Computed values

MnFe3Ni (space group I4mm), (110) surface, 9.8 Å film by DFT-r2SCAN -> net magnetic moment μ 2.64 μB per atom